Relaxed structures from a DFT study of these cases:
- an O vacancy with added Cl near the interface of orthorhombic HfO2(100) on amorphous SiO2
- an O vacancy near the interface of orthorhombic HfO2(100) on amorphous SiO2

They can include metastable forms and reference structures, such as a clean host or a free molecule. Learned potentials proposed many of the starting structures, and made any amorphous part.

A periodic cell (ClHf50O173Si37, charge -1), relaxed in r2SCAN:
261
Lattice="11.2608 0 0 0.0512 11.2991 0 0 0 25.829" pbc="T T T"
O 9.63 7.952 0.002
O 6.718 1.048 0.072
O 2.871 6.018 0.091
O 4.926 7.635 0.218
O 9.27 1.867 0.252
O 0.345 6.747 0.296
O 7.224 8.829 0.285
O 4.847 4.119 0.386
O 2.455 10.919 0.4
Hf 2.396 1.813 0.941
Hf 9.071 4.084 0.927
Hf 1.095 4.947 0.958
Hf 3.539 9.298 1.137
Hf 11.242 8.551 1.172
Hf 6.796 10.688 1.243
Hf 5.862 2.757 1.311
Hf 4.591 5.85 1.255
Hf 10.417 0.569 1.404
Hf 8.178 7.342 1.394
O 8.746 10.657 1.721
O 4.217 1.551 1.775
O 10.866 3.651 1.811
O 6.532 6.137 1.844
O 1.841 8.378 1.883
O 0.934 1.034 2.433
O 1.997 3.332 2.426
O 7.652 3.272 2.373
O 5.33 9.997 2.407
O 9.885 7.85 2.537
O 3.154 5.504 2.588
O 8.836 5.539 2.55
O 10.98 10.144 2.648
O 6.453 0.976 2.676
O 4.132 7.821 2.659
O 0.691 6.059 2.927
O 5.261 3.945 2.996
O 7.473 8.534 3.014
O 3.013 10.608 3.005
O 9.748 1.572 3.072
Hf 4.601 0.458 3.605
Hf 0.239 2.779 3.592
Hf 7.005 5.038 3.613
Hf 2.389 7.234 3.606
Hf 9.224 9.59 3.702
Hf 7.906 1.744 3.983
Hf 3.392 3.995 3.977
Hf 10.234 6.217 4.003
Hf 5.621 8.486 3.973
Hf 1.248 10.769 3.966
O 3.453 1.894 4.438
O 10.259 4.151 4.478
O 5.766 6.414 4.464
O 1.228 8.678 4.488
O 8.028 10.98 4.494
O 0.478 1.21 4.998
O 7.235 3.478 4.995
O 9.495 7.999 5.036
O 5.005 10.238 5.009
O 2.709 5.726 5.072
O 6.101 1.213 5.244
O 1.633 3.466 5.176
O 8.394 5.732 5.191
O 10.649 10.253 5.217
O 3.91 7.965 5.274
O 9.097 1.93 5.708
O 4.619 4.171 5.687
O 0.141 6.426 5.705
O 6.885 8.705 5.691
O 2.422 10.956 5.708
Hf 2.256 1.721 6.256
Hf 9.024 3.988 6.257
Hf 4.511 6.23 6.27
Hf 0.037 8.513 6.256
Hf 6.768 10.771 6.261
Hf 10.283 0.529 6.577
Hf 5.792 2.778 6.609
Hf 1.317 5.024 6.631
Hf 8.04 7.308 6.595
Hf 3.577 9.545 6.636
O 10.852 3.872 7.12
O 6.34 6.134 7.111
O 1.864 8.389 7.122
O 8.598 10.659 7.132
O 4.075 1.634 7.157
O 0.796 1.027 7.575
O 7.563 3.313 7.615
O 9.823 7.816 7.617
O 5.346 10.092 7.631
O 3.099 5.54 7.655
O 8.699 5.554 7.818
O 10.969 10.066 7.775
O 6.457 1.031 7.868
O 1.949 3.271 7.85
O 4.175 7.85 7.938
O 9.699 1.618 8.324
O 0.717 6.132 8.339
O 5.198 3.85 8.361
O 7.431 8.398 8.361
O 3.002 10.689 8.359
Hf 9.158 9.554 8.831
Hf 4.683 0.529 8.919
Hf 0.13 2.761 8.887
Hf 6.873 5.095 8.899
Hf 2.41 7.27 8.91
Hf 10.116 6.24 9.212
Hf 1.16 10.73 9.162
Hf 7.87 1.779 9.253
Hf 3.404 3.944 9.295
Hf 5.615 8.505 9.349
O 1.201 8.652 9.676
O 10.302 4.218 9.812
O 5.623 6.446 9.758
O 8.188 11.041 9.929
O 3.489 1.859 9.959
O 0.554 1.165 10.145
O 7.236 3.525 10.205
O 2.69 5.693 10.24
O 9.472 7.985 10.209
O 5.015 10.296 10.223
O 10.606 10.21 10.286
O 1.539 3.425 10.44
O 8.323 5.778 10.39
O 6.12 1.271 10.497
O 3.882 8.041 10.791
O 9.154 2.024 10.941
O 4.549 4.178 11.016
O 11.268 6.406 11.039
O 6.854 8.754 11.031
O 2.169 10.808 11.055
Hf 11.263 8.499 11.415
Hf 2.132 1.589 11.513
Hf 8.899 4.043 11.526
Hf 9.739 0.218 11.591
Hf 4.375 6.19 11.604
Hf 6.567 10.772 11.628
Hf 1.129 4.914 11.747
Hf 8.063 7.322 11.846
Hf 5.914 2.866 11.998
O 6.356 5.946 12.19
Hf 3.166 9.544 12.246
O 1.664 8.307 12.351
O 10.759 3.883 12.595
O 8.279 10.87 12.569
O 7.593 3.301 12.784
O 2.537 5.955 12.761
O 10.748 10.059 12.831
O 3.396 0.753 12.906
O 2.215 3.288 12.908
O 8.821 5.63 12.94
O 9.739 7.946 12.879
O 5.967 1.046 13.012
Cl 0.184 1.24 13.102
O 5.087 10.116 13.091
O 4.751 3.372 13.556
O 4.617 6.863 13.619
O 7.19 7.799 13.628
Si 6.181 6.562 13.747
Si 4.717 0.312 13.756
Si 10.136 9.08 13.985
Si 3.281 3.458 14.154
O 0.634 5.344 14.206
O 2.661 9.737 14.215
Si 10.951 3.946 14.259
Si 2.177 6.004 14.384
Si 8.507 5.426 14.519
O 6.888 5.471 14.771
O 0.162 8.635 14.83
O 9.448 4.144 14.877
O 3.061 4.831 15.009
O 9.044 9.478 15.107
Si 1.724 8.887 15.192
O 2.952 2.354 15.309
O 2.244 7.328 15.274
O 4.753 0.594 15.37
O 9.167 6.539 15.5
O 0.769 0.784 15.903
Si 0.101 2.269 15.904
Si 4.161 1.853 16.255
O 9.814 1.938 16.373
O 5.18 3.123 16.421
O 1.599 9.679 16.634
Si 9.201 9.39 16.728
Si 9.693 6.482 17.024
Si 0.618 10.918 17.017
O 0.803 3.165 17.078
O 10.3 10.505 17.142
O 7.643 3.233 17.185
O 11.005 5.554 17.249
O 9.86 8.043 17.372
O 7.688 9.526 17.367
Si 8.937 2.4 17.643
Si 6.148 3.637 17.611
O 3.709 1.508 17.791
O 6.136 5.22 18.035
O 8.65 5.776 18.017
Si 11.249 4.153 18.056
O 0.906 0.296 18.462
O 8.385 1.127 18.478
O 9.905 3.364 18.533
Si 7.022 9.151 18.82
O 5.669 2.81 18.931
Si 7.32 5.986 18.876
O 7.229 7.576 19.086
Si 4.319 1.969 19.241
O 5.42 9.263 19.175
O 0.885 4.43 19.347
O 1.471 7.005 19.696
Si 8.54 0.283 19.842
O 0.655 9.47 19.843
O 7.779 10.179 19.827
Si 0.42 11.056 19.886
O 4.73 0.65 20.064
O 10.128 11.298 20.129
O 3.381 2.799 20.302
O 7.473 5.307 20.334
Si 1.31 5.55 20.39
Si 1.579 8.379 20.544
O 3.105 8.93 20.548
Si 4.722 8.965 20.626
O 2.735 5.207 21.033
O 1.12 0.478 21.105
O 8.025 1.184 21.062
O 5.179 4.405 21.189
O 5.228 7.581 21.307
Si 3.664 3.966 21.424
Si 6.669 4.782 21.629
O 0.224 5.648 21.59
Si 4.771 0.348 21.657
O 5.197 10.086 21.704
O 0.931 8.118 22.021
O 7.403 3.476 22.213
Si 7.33 1.873 22.307
O 3.362 0.564 22.363
O 5.814 1.323 22.413
Si 1.779 0.711 22.539
O 6.54 5.911 22.785
Si 0.422 6.751 22.766
Si 5.474 7.128 22.846
O 3.467 3.67 23.016
O 1.442 2.179 23.138
O 4.097 6.76 23.591
O 10.332 6.778 23.644
O 1.331 10.905 23.63
O 8.124 1.483 23.673
O 6.161 8.314 23.729
O 1.617 6.358 23.758
Si 2.576 2.868 24.118
Si 2.83 7.013 24.613
O 3.352 1.741 24.957
Si 7.91 1.911 25.196
Si 10.141 6.411 25.231
O 2.659 8.525 25.153
Si 5.847 8.691 25.247
Si 1.175 11.046 25.216
O 1.901 3.579 25.473
O 10.64 4.766 25.482
O 7.41 3.402 25.578
O 5.177 10.111 25.646
O 0.591 1.211 25.732
O 8.594 5.857 25.778
O 11.186 10.189 25.821

A periodic cell (ClHf50O173Si37, charge -1), relaxed in r2SCAN:
261
Lattice="11.2608 0 0 0.0512 11.2991 0 0 0 25.829" pbc="T T T"
O 9.615 7.978 0.002
O 6.699 1.066 0.073
O 2.86 6.033 0.12
O 4.915 7.643 0.217
O 9.256 1.892 0.27
O 0.323 6.767 0.309
O 7.209 8.847 0.271
O 4.838 4.141 0.369
O 2.437 10.932 0.407
Hf 2.378 1.831 0.942
Hf 9.054 4.108 0.92
Hf 1.079 4.962 0.949
Hf 3.525 9.31 1.129
Hf 11.223 8.573 1.175
Hf 6.778 10.702 1.235
Hf 5.845 2.778 1.3
Hf 4.583 5.857 1.267
Hf 10.402 0.589 1.405
Hf 8.162 7.368 1.388
O 8.73 10.679 1.714
O 4.198 1.58 1.775
O 10.847 3.672 1.806
O 6.523 6.162 1.837
O 1.823 8.402 1.878
O 0.917 1.059 2.438
O 7.633 3.297 2.363
O 1.978 3.358 2.412
O 5.304 10.023 2.395
O 8.823 5.562 2.537
O 9.863 7.876 2.537
O 3.138 5.53 2.596
O 10.962 10.168 2.647
O 6.436 0.997 2.662
O 4.112 7.844 2.651
O 0.673 6.082 2.923
O 5.24 3.982 2.973
O 7.45 8.569 2.998
O 2.991 10.631 3.01
O 9.733 1.592 3.072
Hf 4.583 0.485 3.598
Hf 0.219 2.804 3.586
Hf 6.99 5.066 3.603
Hf 2.367 7.261 3.599
Hf 9.203 9.62 3.696
Hf 7.886 1.768 3.969
Hf 3.369 4.021 3.969
Hf 10.214 6.246 3.992
Hf 5.598 8.514 3.962
Hf 1.229 10.795 3.966
O 3.427 1.917 4.434
O 5.741 6.441 4.446
O 10.238 4.176 4.466
O 1.202 8.705 4.479
O 8.001 11.005 4.479
O 0.455 1.243 5.014
O 7.215 3.503 4.979
O 9.472 8.031 5.031
O 4.978 10.264 4.998
O 2.682 5.755 5.067
O 6.074 1.239 5.214
O 1.612 3.495 5.158
O 8.371 5.762 5.168
O 10.626 10.285 5.213
O 3.886 7.993 5.263
O 9.071 1.95 5.7
O 4.6 4.201 5.666
O 0.109 6.455 5.697
O 6.863 8.732 5.674
O 2.386 10.985 5.713
Hf 9.009 4.017 6.239
Hf 11.271 8.549 6.248
Hf 6.748 10.796 6.239
Hf 2.232 1.754 6.251
Hf 4.49 6.258 6.251
Hf 10.265 0.563 6.58
Hf 5.774 2.804 6.582
Hf 1.292 5.052 6.612
Hf 8.027 7.344 6.58
Hf 3.539 9.571 6.629
O 4.052 1.655 7.138
O 10.841 3.879 7.099
O 6.321 6.178 7.086
O 1.834 8.405 7.099
O 8.582 10.686 7.111
O 0.784 1.067 7.622
O 7.545 3.339 7.586
O 3.078 5.564 7.637
O 9.806 7.856 7.616
O 5.316 10.112 7.607
O 6.429 1.049 7.815
O 1.94 3.303 7.822
O 8.692 5.586 7.776
O 10.954 10.107 7.782
O 4.128 7.874 7.927
O 9.687 1.64 8.319
O 5.184 3.877 8.322
O 0.696 6.161 8.316
O 7.417 8.42 8.347
O 2.959 10.713 8.357
Hf 9.139 9.607 8.839
Hf 4.67 0.533 8.871
Hf 0.117 2.799 8.882
Hf 6.863 5.13 8.861
Hf 2.365 7.303 8.89
Hf 7.834 1.795 9.211
Hf 3.393 4.017 9.25
Hf 10.084 6.307 9.191
Hf 1.113 10.798 9.19
Hf 5.592 8.489 9.319
O 5.569 6.432 9.71
O 1.197 8.719 9.66
O 10.274 4.264 9.753
O 3.474 1.878 9.923
O 8.092 11.059 9.87
O 7.198 3.557 10.155
O 2.697 5.742 10.21
O 9.476 8.051 10.214
O 4.979 10.294 10.185
O 0.504 1.244 10.279
O 8.306 5.849 10.336
O 10.573 10.293 10.31
O 6.061 1.296 10.443
O 1.558 3.48 10.374
O 3.898 8.059 10.845
O 9.055 2.024 10.886
O 4.529 4.183 11.002
O 11.287 6.48 10.98
O 6.763 8.691 10.997
O 2.135 10.845 11.066
Hf 2.203 1.63 11.434
Hf 8.854 4.077 11.424
Hf 11.274 8.59 11.404
Hf 6.523 10.739 11.544
Hf 4.422 6.198 11.608
Hf 9.618 0.255 11.7
Hf 1.122 4.979 11.675
Hf 8.091 7.42 11.881
Hf 5.881 2.872 11.974
O 6.424 5.983 12.133
Hf 3.175 9.576 12.238
O 10.75 3.824 12.405
O 1.662 8.344 12.355
O 8.264 10.429 12.377
O 7.53 3.438 12.736
O 2.59 5.936 12.7
O 8.926 5.687 12.842
O 3.433 0.72 12.87
O 2.144 3.172 12.855
O 9.81 8.108 12.88
O 10.89 10.28 12.876
O 6.041 1.021 12.96
O 5.115 10.105 13.06
O 4.662 3.291 13.525
Si 4.776 0.309 13.722
Si 6.28 6.447 13.745
O 4.697 6.667 13.68
O 7.23 7.742 13.681
Cl 9.477 1.402 13.81
O 0.564 5.452 13.912
Si 10.733 4.136 14.039
Si 10.221 9.25 13.981
Si 3.18 3.362 14.13
O 2.76 9.698 14.237
Si 2.129 5.974 14.29
Si 8.674 5.231 14.403
O 7.042 5.314 14.678
O 0.223 8.747 14.83
O 0.308 3.051 14.874
O 2.88 4.735 14.956
O 9.109 9.502 15.136
O 2.223 7.268 15.215
Si 1.796 8.852 15.187
O 4.837 0.602 15.331
O 2.963 2.278 15.328
O 9.254 6.269 15.514
O 0.764 0.612 15.952
Si 0.143 2.084 16.144
Si 4.217 1.837 16.237
O 5.211 3.132 16.407
O 9.835 1.924 16.545
Si 9.277 9.287 16.743
O 1.714 9.548 16.683
Si 9.754 6.321 17.036
Si 0.701 10.749 17.084
O 7.677 3.24 17.209
O 11.029 5.332 17.264
O 9.94 7.897 17.286
O 10.384 10.355 17.256
O 0.834 2.906 17.362
O 7.775 9.422 17.41
Si 6.168 3.646 17.607
O 3.782 1.474 17.776
Si 8.907 2.373 17.773
O 6.177 5.228 18.035
O 8.712 5.723 18.093
Si 11.257 4 18.194
O 1.026 0.161 18.5
O 8.274 1.096 18.531
O 9.873 3.296 18.708
O 5.685 2.826 18.928
Si 7.363 5.945 18.916
Si 7.078 9.092 18.855
Si 4.348 1.962 19.234
O 7.282 7.528 19.163
O 5.468 9.225 19.176
O 0.879 4.376 19.46
O 1.454 6.977 19.72
Si 8.536 0.247 19.877
O 0.587 9.421 19.938
O 7.826 10.118 19.872
Si 0.434 11.018 19.912
O 10.1 0.057 20.068
O 4.768 0.657 20.076
O 3.39 2.793 20.283
O 7.493 5.244 20.364
Si 1.313 5.535 20.445
O 3.109 8.92 20.487
Si 1.589 8.352 20.565
Si 4.727 8.941 20.609
O 1.115 0.462 21.123
O 8.043 1.123 21.119
O 2.753 5.208 21.062
O 5.187 4.378 21.19
O 5.205 7.556 21.31
Si 3.671 3.948 21.421
O 0.227 5.642 21.64
Si 4.775 0.331 21.664
Si 6.67 4.747 21.654
O 5.18 10.063 21.694
O 1.02 8.087 22.072
O 7.392 3.438 22.248
Si 7.333 1.836 22.342
O 3.363 0.558 22.361
O 5.821 1.279 22.448
Si 1.782 0.709 22.549
O 6.527 5.891 22.794
Si 0.44 6.745 22.806
Si 5.46 7.11 22.85
O 3.479 3.649 23.013
O 1.441 2.179 23.137
O 4.083 6.746 23.6
O 1.329 10.908 23.64
O 8.137 1.459 23.702
O 10.334 6.817 23.654
O 6.144 8.304 23.723
O 1.609 6.316 23.812
Si 2.572 2.871 24.118
Si 2.828 7.009 24.631
O 3.341 1.745 24.963
O 2.65 8.528 25.148
Si 7.902 1.921 25.209
Si 10.126 6.436 25.235
Si 5.831 8.698 25.238
Si 1.16 11.061 25.223
O 1.893 3.592 25.465
O 10.625 4.787 25.475
O 7.4 3.417 25.567
O 5.16 10.118 25.632
O 0.575 1.227 25.732
O 8.578 5.882 25.769
O 11.167 10.208 25.821

A periodic cell (ClHf50O173Si37, net moment 1 μB), relaxed in r2SCAN:
261
Lattice="11.2608 0 0 0.0512 11.2991 0 0 0 25.829" pbc="T T T"
O 11.18 10.191 0.001
O 6.718 1.041 0.072
O 2.865 6.01 0.098
O 4.918 7.636 0.216
O 9.27 1.861 0.255
O 0.339 6.739 0.289
O 7.22 8.828 0.274
O 4.848 4.116 0.385
O 2.457 10.915 0.416
Hf 2.398 1.815 0.94
Hf 9.067 4.077 0.923
Hf 1.089 4.941 0.948
Hf 3.535 9.283 1.123
Hf 11.236 8.544 1.162
Hf 6.791 10.683 1.24
Hf 5.865 2.753 1.306
Hf 4.589 5.846 1.251
Hf 10.417 0.57 1.409
Hf 8.175 7.342 1.38
O 8.744 10.657 1.726
O 4.215 1.556 1.782
O 10.861 3.65 1.818
O 6.528 6.142 1.841
O 1.833 8.378 1.882
O 0.931 1.041 2.448
O 1.997 3.337 2.427
O 7.649 3.274 2.373
O 5.32 10.005 2.406
O 8.832 5.542 2.55
O 9.876 7.855 2.527
O 3.159 5.512 2.595
O 6.454 0.977 2.677
O 4.127 7.829 2.66
O 10.981 10.145 2.651
O 0.688 6.066 2.928
O 5.26 3.947 2.996
O 7.466 8.544 3.007
O 3.007 10.613 3.026
O 9.747 1.572 3.083
Hf 4.593 0.464 3.601
Hf 0.237 2.785 3.592
Hf 7 5.046 3.605
Hf 2.381 7.242 3.598
Hf 9.217 9.601 3.692
Hf 7.904 1.75 3.981
Hf 3.39 4.002 3.973
Hf 10.228 6.226 3.994
Hf 5.615 8.498 3.966
Hf 1.242 10.779 3.97
O 3.45 1.9 4.454
O 10.257 4.16 4.484
O 5.763 6.426 4.463
O 1.224 8.689 4.492
O 8.023 10.987 4.499
O 0.474 1.226 5.026
O 7.236 3.488 4.996
O 9.493 8.012 5.031
O 5.001 10.251 5.015
O 2.705 5.738 5.074
O 6.097 1.225 5.248
O 1.631 3.479 5.179
O 8.388 5.746 5.19
O 10.639 10.27 5.224
O 3.909 7.981 5.281
O 9.092 1.938 5.721
O 4.619 4.185 5.688
O 0.131 6.439 5.707
O 6.882 8.721 5.692
O 2.408 10.971 5.731
Hf 9.024 4.001 6.248
Hf 11.293 8.531 6.246
Hf 2.254 1.737 6.26
Hf 4.511 6.242 6.255
Hf 6.768 10.784 6.255
Hf 10.288 0.546 6.585
Hf 5.796 2.792 6.599
Hf 1.313 5.039 6.62
Hf 8.04 7.326 6.582
Hf 3.574 9.562 6.634
O 10.852 3.881 7.127
O 6.335 6.163 7.111
O 1.86 8.398 7.116
O 8.597 10.685 7.144
O 4.07 1.659 7.176
O 0.799 1.055 7.63
O 7.563 3.334 7.616
O 9.816 7.845 7.618
O 5.338 10.118 7.635
O 3.098 5.559 7.654
O 8.698 5.578 7.814
O 10.978 10.088 7.786
O 6.458 1.048 7.87
O 1.95 3.293 7.851
O 4.169 7.879 7.953
O 9.702 1.636 8.346
O 0.713 6.158 8.336
O 5.204 3.872 8.358
O 7.429 8.424 8.368
O 2.991 10.705 8.382
Hf 9.157 9.578 8.829
Hf 4.683 0.539 8.911
Hf 0.123 2.79 8.891
Hf 6.87 5.13 8.883
Hf 2.393 7.307 8.882
Hf 7.86 1.811 9.24
Hf 10.106 6.284 9.197
Hf 1.148 10.779 9.186
Hf 3.41 3.982 9.265
Hf 5.616 8.525 9.353
O 1.218 8.701 9.682
O 10.304 4.261 9.8
O 5.615 6.466 9.759
O 3.479 1.859 9.995
O 8.202 11.079 9.954
O 7.228 3.562 10.195
O 2.7 5.732 10.226
O 9.482 8.021 10.217
O 5.024 10.319 10.226
O 0.499 1.211 10.268
O 10.598 10.245 10.29
O 1.565 3.451 10.413
O 8.319 5.828 10.386
O 6.12 1.3 10.489
O 3.905 8.075 10.84
O 9.132 2.069 10.954
O 4.536 4.199 11.011
O 11.284 6.466 11.02
O 6.86 8.775 11.043
O 2.136 10.841 11.096
Hf 11.279 8.552 11.409
Hf 2.155 1.621 11.507
Hf 8.87 4.093 11.489
Hf 9.707 0.26 11.58
Hf 4.399 6.216 11.603
Hf 6.566 10.795 11.625
Hf 1.173 4.983 11.654
Hf 8.078 7.37 11.869
Hf 5.907 2.889 11.983
O 6.38 5.977 12.184
Hf 3.165 9.567 12.267
O 1.662 8.328 12.374
O 10.782 3.964 12.478
O 8.284 10.862 12.574
O 7.577 3.363 12.777
O 2.554 5.954 12.754
O 10.82 10.189 12.841
O 3.374 0.755 12.931
O 2.148 3.277 12.926
O 8.867 5.664 12.946
O 9.754 8.066 12.879
O 5.962 1.069 12.999
O 5.093 10.136 13.088
Cl 11.168 1.424 13.463
O 4.71 3.354 13.528
O 4.628 6.832 13.641
O 7.205 7.792 13.665
Si 4.721 0.328 13.757
Si 6.196 6.552 13.756
Si 10.183 9.192 13.984
Si 3.252 3.436 14.149
Si 10.944 4.032 14.107
O 0.637 5.361 14.22
O 2.703 9.733 14.255
Si 2.205 5.999 14.373
Si 8.507 5.385 14.505
O 6.892 5.421 14.746
O 9.491 4.085 14.816
O 0.194 8.706 14.831
O 3.047 4.806 15.008
O 9.088 9.543 15.123
Si 1.761 8.873 15.215
O 2.94 2.332 15.308
O 2.247 7.309 15.271
O 4.772 0.605 15.367
O 9.144 6.465 15.521
Si 0.083 2.053 15.926
O 0.848 0.651 15.997
O 9.787 1.827 16.303
Si 4.164 1.854 16.253
O 5.173 3.135 16.41
Si 9.224 9.375 16.742
O 1.657 9.568 16.709
O 0.765 3.152 16.899
Si 9.7 6.447 17.032
O 7.652 3.196 17.125
Si 0.68 10.789 17.122
O 11.025 5.526 17.196
O 10.348 10.448 17.216
O 9.876 8.008 17.343
O 7.713 9.504 17.377
Si 8.922 2.337 17.593
Si 6.165 3.624 17.592
O 3.718 1.502 17.786
Si 11.257 4.119 17.971
O 6.191 5.201 18.025
O 8.712 5.739 18.079
O 8.377 1.085 18.446
O 9.941 3.286 18.434
O 0.968 0.221 18.532
Si 7.031 9.126 18.826
O 5.697 2.788 18.909
Si 7.355 5.961 18.901
O 7.264 7.553 19.09
Si 4.346 1.949 19.235
O 5.424 9.219 19.16
O 0.899 4.364 19.266
O 1.415 6.948 19.653
Si 8.528 0.27 19.837
O 7.764 10.169 19.835
O 0.601 9.414 19.889
Si 0.408 11.006 19.941
O 4.761 0.63 20.052
O 10.118 11.296 20.114
O 3.399 2.771 20.288
Si 1.293 5.485 20.34
O 7.483 5.283 20.358
Si 1.561 8.308 20.523
O 3.087 8.859 20.482
Si 4.701 8.917 20.6
O 8.026 1.204 21.035
O 2.728 5.171 20.977
O 1.089 0.437 21.154
O 5.176 4.394 21.175
O 5.217 7.545 21.297
Si 3.664 3.947 21.407
Si 4.77 0.315 21.645
Si 6.66 4.763 21.646
O 0.227 5.562 21.564
O 5.146 10.043 21.684
O 0.959 8.024 22.011
O 7.375 3.452 22.238
O 3.364 0.569 22.344
Si 7.33 1.848 22.309
O 5.83 1.259 22.415
Si 1.785 0.695 22.563
Si 0.428 6.663 22.748
O 6.522 5.892 22.798
Si 5.459 7.113 22.844
O 3.458 3.664 23
O 1.441 2.163 23.151
O 10.333 6.724 23.622
O 4.078 6.753 23.586
O 8.133 1.461 23.671
O 6.146 8.305 23.719
O 1.356 10.885 23.653
O 1.611 6.286 23.764
Si 2.579 2.865 24.115
Si 2.81 6.989 24.608
O 3.359 1.742 24.959
O 2.634 8.503 25.149
Si 7.913 1.899 25.192
Si 10.138 6.397 25.218
Si 5.841 8.688 25.237
Si 1.178 11.04 25.233
O 1.902 3.575 25.472
O 10.637 4.752 25.483
O 7.412 3.391 25.573
O 5.17 10.106 25.641
O 0.595 1.207 25.742
O 8.591 5.85 25.776
O 9.63 7.944 25.81
